{"formula": "rhombohedral AgCuF6", "sg": "R-3", "xc": "DFT-PBEsol", "formation energy [eV per atom]": -1.18}
{"formula": "TaNi5", "sg": "C2/m", "xc": "MACE-MPA-0 (machine-learned potential)", "formation energy [eV per atom]": -0.24}
{"formula": "tetragonal Ag2HgGeSe4", "sg": "I-4", "xc": "optB88-vdW", "formation energy [eV per atom]": -0.16}
{"formula": "Ta2GeC", "sg": "P63/mmc", "xc": "DFT-HSE06", "formation energy [eV per atom]": -0.61}
{"formula": "cubic TiRuRhMg", "sg": "F-43m", "xc": "PET-MAD-S 1.6 (machine-learned potential)", "formation energy [eV per atom]": -0.65}
{"formula": "orthorhombic MoMnIrNi", "sg": "Pmmm", "xc": "DFT (LDA)", "remark": "doubtful: it includes the strain energy of another functional's geometry", "formation energy [eV per atom]": -0.10}
{"formula": "monoclinic ZrWVN2", "sg": "Cc", "xc": "vdW-DF-cx", "remark": "doubtful: it includes the strain energy of another functional's geometry", "formation energy [eV per atom]": -1.21}
{"formula": "tetragonal Ta2Nb2Co4Si3Ge", "sg": "I-42m", "xc": "DFT-HSE06", "formation energy [eV per atom]": -0.52}
{"formula": "tetragonal K2Li2SeTe", "sg": "P4mm", "xc": "DFT-HSE06", "formation energy [eV per atom]": -1.26}
{"formula": "orthorhombic Ta2NbWRu2", "sg": "Cmmm", "xc": "DFT-PBEsol", "formation energy [eV per atom]": -0.26}
{"formula": "orthorhombic Ba2ZnO3", "sg": "Immm", "xc": "DFT-r2SCAN", "formation energy [eV per atom]": -2.38}
{"formula": "rhombohedral Sc2HfN2", "sg": "R-3m", "xc": "DFT (LDA)", "remark": "doubtful: it includes the strain energy of another functional's geometry", "formation energy [eV per atom]": -1.87}